Calculated properties

| compound | system | functional | remark | ∫(ρ↑ − ρ↓) dV over the atom's Voronoi cell [electrons] |
|---|---|---|---|---|
| Si | Zn at a substitutional site next to Ge at a substitutional site, charge +1, spin 3/2, about C3v symmetry, nucleus: Si with 4 Si at 2.35 to 2.36 Å, 3.82 Å from the atom with the most spin, mean of 3 alike | DD-PBE0 on HSE06 geometries | the ground state is unsure; probably depends on the cell's size; sensitive to the k-mesh | 0.037 |
| monoclinic HfO₂ | H in an interstitial position next to Al substituting for Hf, charge +1, spin 1/2, about C1 symmetry, nucleus: Hf with 7 O at 2.01 to 2.29 Å, 2.13 Å from the atom with the most spin | r2SCAN on HSE06 geometries | a lower, rearranged state exists | -0.013 |